DFT results

formula & space group & system & method & remark & result \\
\hline
quartz (SiO₂) & P3₂21 & C_Si–Fᵢ center, total magnetic moment 0 μB for q = +1 and 1 μB for q = 0 & HISS & the same atoms are lower as another defect; a lower electronic state was found; it has rearranged away from the named sites; such values missed their lab check & E_rel (q = +1, from the q = 0 geometry) 4.90 eV; E_rel (q = 0, from the q = +1 geometry) 4.45 eV \\
diamond cubic Si & Fd-3m & C on Si's site next to interstitial Cl, net spin 0 μB at charge +1 and 1 μB at charge 0 & HISS & from an extrapolated curve; such values missed their lab check & E_rel (q = 0, from the q = +1 geometry) 0.16 eV; electron–phonon coupling strength (Huang–Rhys factor) in charge state 0, from the geometry of charge state +1 7.0 \\
wurtzite AlN & - & P_N, total magnetic moment 1 μB for q = +1 and 0 μB for q = 0 & r2SCAN meta-GGA & from an extrapolated curve; such values missed their lab check & E_rel (q = +1, from the q = 0 geometry) 0.59 eV; electron–phonon coupling strength (Huang–Rhys factor) in charge state +1, from the geometry of charge state 0 11 \\
InGaZnO4 & P2/m & Li on Zn's site next to Li on Zn's site, with its cations ordered, net spin 1 μB at charge -1 and 0 μB at charge -2 & HSE06 hybrid DFT & the pair isn't bound at some charges; from an extrapolated curve; such values missed their lab check & E_rel (q = -1, from the q = -2 geometry) 1.33 eV; electron–phonon coupling strength (Huang–Rhys factor) in charge state -1, from the geometry of charge state -2 50 \\
cubic C & Fd-3m & Al_C–V_C center, total magnetic moment 1 μB for q = 0 and 2 μB for q = -1 & r2SCAN meta-GGA & from an extrapolated curve; such values missed their lab check & E_rel (q = 0, from the q = -1 geometry) 0.04 eV; electron–phonon coupling strength (Huang–Rhys factor) in charge state 0, from the geometry of charge state -1 0.32 \\
HfZrO₄ & Pc & V_Hf, total magnetic moment 1 μB for q = -3 and 0 μB for q = -4 & HISS & one charge is never the lowest (negative U); such values missed their lab check & E_rel (q = -3, from the q = -4 geometry) 1.74 eV; electron–phonon coupling strength (Huang–Rhys factor) in charge state -3, from the geometry of charge state -4 48; effective harmonic phonon energy of the q = -3 potential energy curve in the -3/-4 configuration coordinate diagram 33 meV; E_rel (q = -4, from the q = -3 geometry) 1.82 eV; electron–phonon coupling strength (Huang–Rhys factor) in charge state -4, from the geometry of charge state -3 48; effective harmonic phonon energy of the q = -4 potential energy curve in the -3/-4 configuration coordinate diagram 35 meV \\